Simulation summary

Task: estimate the r2SCAN+U result for Ag2Fe3O2F7 (Ima2, No. 46).
Answer: maximum magnetic moment on an individual atom 3.84 μ_B, μ_0M_s 0.00 T and ferromagnetic stabilization energy relative to the lowest competing magnetic order -247 meV per magnetic atom

Q: What does HSE06 give for barium tin telluride (Ba2SnTe3) (Imm2, No. 44)?
A: The computed band gap Eg is 1.44 eV.

Task: estimate the r2SCAN+rVV10 result for CaPbP2Se6 (Pc).
Answer: net magnetization 0.00 μB per atom

Q: What does r²SCAN give for LiNdO2 (P3m1)?
A: The ΔEf is -2.89 eV per atom.

Task: estimate the r²SCAN result for Cs2P4O11 (C2, No. 5).
Answer: ε_elec from r2SCAN 2.21

Q: What does r²SCAN give for sodium copper chloride (NaCuCl3) (Pnma, No. 62)?
A: The ΔEf is -1.26 eV per atom.

Task: estimate the a learned potential, which relaxed it where DFT didn't result for Cs2CuBeF6 (P21/m).
Answer: MLIP-relaxed volume 17.07 Å³ per atom, MLFF formation energy at the MLFF-optimized geometry -2.888 eV per atom and ML-potential energy above competing phases at the potential's own optimised structure 6 meV atom⁻¹

Task: estimate the PBE result for Cr2TiO6 (P42/mnm).
Answer: shear modulus of elasticity 109 GPa and Young's modulus E 281 GPa

Task: estimate the r²SCAN result for the Fe-Be compound FeBe3 (Pm-3m, No. 221).
Answer: energy relative to the most stable decomposition products 12 meV atom⁻¹ and DOS at EF 0.19 per eV per atom

Task: estimate the PBE result for cesium sodium telluride (Cs3NaTe) (Pm-3m, No. 221).
Answer: density 2.21 g/cm^3, energy relative to the most stable decomposition products 92 meV atom⁻¹ and cohesion energy 1.66 eV per atom

Q: What does r2SCAN+D4 give for SbNH3Cl7 (P1, No. 1)?
A: The net magnetization is 0.00 μB per atom.

Task: estimate the PBE result for RhTe6Br3 (R-3).
Answer: net magnetization 0.00 μB per atom

Task: estimate the DD-r2SCANH with spin-orbit coupling result for potassium gold selenide (KAuSe) (Cmcm, No. 63).
Answer: computed band gap Eg 3.29 eV

Task: estimate the r²SCAN result for thallium manganese chromium telluride (TlMnCrTe2) (I-4m2, No. 119).
Answer: volume 28.3 Å³ per atom

Task: estimate the r²SCAN result for the Ir-Ga compound IrGa3 (P42/mnm, No. 136).
Answer: density 9.49 g/cm^3, energy relative to the most stable decomposition products 31 meV atom⁻¹ and cohesion energy 4.29 eV per atom

In experiments on AgGaP2Se6 (α, orthorhombic, Pbca), the band gap is 2.6 eV.
Q: What does GW (G₀W₀@r2SCAN) give for AgGaP2Se6 (P-31c, No. 163) (start: r²SCAN)?
A: The computed band gap Eg is 1.43 eV.